First-principles data

amorphous In-Ga oxide (In:Ga = 3:1), O atom (bonded to 3 In; 3.30 Å from the defect) at interstitial H (charge +1; as a hydroxyl; nearest metals Ga at 2.3 Å, In at 2.6 Å, In at 2.8 Å, In at 3.0 Å and In at 3.0 Å) | LAK on r2SCAN geometries (remark: such values missed their lab check; a learned potential made the glass) | quadrupole coupling C_Q of ¹⁷O: 3.99 MHz
chlorine-terminated Si(001)-2×1 surface, reaction Si2H6(g) + Cl* → SiH3* + SiH3Cl(g) (exchange with a surface group; the two bonds swap partners) at a surface Ge atom next to Si, A = 2.36 nm² per surface cell | transition-state theory on ωB97M-V//r2SCAN+rVV10 (remark: not checked against measurements) | log10 of the rate of crossing the barrier in s⁻¹ (from the gas at 1 Torr, per free site, 400 °C): -13.5 | log10 of the rate of crossing the barrier in s⁻¹ (from the gas at 1 Torr, per free site, 600 °C): -10.0 | log10 of the rate of crossing the barrier in s⁻¹ (from the gas at 1 Torr, per free site, 800 °C): -7.8 | log10 of the rate of crossing the barrier in s⁻¹ (from the gas at 1 Torr, per free site, 1000 °C): -6.3 | log10 of the rate constant of crossing the barrier in s⁻¹ (from the adsorbed state, 400 °C): -5.5 | log10 of the rate constant of crossing the barrier in s⁻¹ (from the adsorbed state, 600 °C): -1.8
amorphous InGaZnO_x (In/Ga/Zn molar ratio 3/1/2), O atom (neighbours Ga at 1.81 Å (which has 4 O), Zn at 1.90 Å (5 O), In at 2.23 Å (6 O); 3.4 Å from the defect) at an O vacancy (charge 0; the missing O was bonded to 2 In and 1 Ga; nearest metals In at 1.7 Å, In at 2.3 Å, Ga at 2.4 Å, Ga at 3.1 Å and Zn at 3.5 Å) | HSE06 ΔSCF on r2SCAN geometries (remark: not checked against measurements; a learned potential made the glass; it may ionize in a larger cell) | core-level O 1s binding-energy shift (relative to its element's mean in the defect-free film): -0.56 eV
dissociation of adsorbed WI2 into WI* and I* on Si-terminated t-WSi2(112) (tetragonal) | harmonic transition-state theory on r2SCAN+rVV10//rev-vdW-DF2 (remark: the same calculation in rev-vdW-DF2 missed its lab check on barriers) | log10 of the forward rate constant in s⁻¹ (200 °C): 8.4 | log10 of the forward rate constant in s⁻¹ (300 °C): 9.1 | log10 of the forward rate constant in s⁻¹ (400 °C): 9.6 | log10 of the backward rate constant in s⁻¹ (300 °C, per site at unit coverages): 8.8
gaseous SiCpMe2⁻, anion of: (cyclopentadienyl)dimethylsilicon | ωB97M-V//ωB97X-D3(BJ) | ground-state spin multiplicity: 1
borosilicate glass with four B to 15 Si (modelled as Si30B8O72), reaction Si-O + H2O → Si-OH + H-O of one molecule with one Si-O bond, at one 1.62 Å bond picked as typical, with the attacked Si bonded to 4 O, and the leaving O to 2 Si at an angle of 136° to the bond | PBE0-D3(BJ) on r2SCAN+rVV10 geometries (remark: the glass is a bond-switching model; the highest of 2 saddles) | computed gap of the cell at Γ (at the transition state): 8.11 eV
amorphous InGaZnO_x (In/Ga/Zn molar ratio 2/1/2), O atom (bonded to 1 Ga and 3 Zn at 1.94 to 2.07 Å), melt-quench model no. 3, without defects | DFT (r2SCAN) (remark: such values missed their lab check; a learned potential made the glass) | quadrupole coupling C_Q of ¹⁷O: -1.68 MHz | field-gradient asymmetry η: 0.54
an adlayer of atomic N on Al-terminated Al3Ti(110), 1.4 nm² cell | optB88-vdW//rev-vdW-DF2 (remark: not checked against measurements; the surface itself rearranges; lies above a mixture of thinner and denser layers in rev-vdW-DF2) | mean formation energy per adsorbate (6.4 per nm², against N2(g)): -1.54 eV | mean formation energy per adsorbate (8.6 per nm², against N2(g)): -1.65 eV
N_O in amorphous Ga-Zn oxide (Ga:Zn = 2:1), on a threefold-coordinated O site with Ga neighbors at 1.85, 1.90 and 1.90 Å in the pristine host | DD-PBE0 (remark: a learned potential made the glass; not checked against measurements, and a related check on crystals missed; one site in one model) | reaction energy of filling the O vacancy (negative if favourable) (from ½N2, charge 0 when empty and -1 when filled, Fermi level at the conduction band minimum): -1.40 eV | reaction energy of filling the O vacancy (negative if favourable) (from ½N2, charge +2 when empty and -1 when filled, Fermi level at the conduction band minimum): -3.97 eV
a-InGaZnO4 (cooling rate 3 K/ps), O atom (bonded to 4 In; 2.81 Å from the defect) at an O vacancy (charge 0; the missing O was bonded to 2 In and 1 Zn; nearest metals Zn at 1.6 Å, In at 1.9 Å, In at 1.9 Å, Ga at 3.3 Å and Zn at 3.6 Å) | DFT (r2SCAN) (remark: not checked against measurements; a learned potential made the glass; with the core hole its sign may differ) | initial-state O 1s binding-energy shift (relative to its element's mean in the defect-free film): 0.07 eV | initial-state O 1s binding-energy shift (relative to the same atom without the defect): 0.05 eV
zincite (ZnO), gold atom occupying a zinc lattice site (AuZn), charge 0, spin 1/2, about Cs symmetry, nucleus: O with 3 Zn at 1.92 Å, 2.53 Å from the atom with the most spin | hybrid DFT (HSE06) | principal ¹⁷O hyperfine value (smallest in size): -1.24 MHz | principal ¹⁷O hyperfine value (middle in size): -1.40 MHz | principal ¹⁷O hyperfine value (largest in size): -12.7 MHz | core-polarization part of the isotropic ¹⁷O hyperfine coupling: 2.87 MHz
β-Si3N4, vacancy–carbon complex (VN–CSi), charge 0, spin 1/2, on the N site with 3 Si at a mean 1.73 Å, about Cs symmetry, nucleus: Si with 3 N at 1.75 to 1.77 Å, 3.28 Å from the atom with the most spin | r2SCAN on HSE06 geometries | net spin on the atom (in its Voronoi cell): 0.011 electrons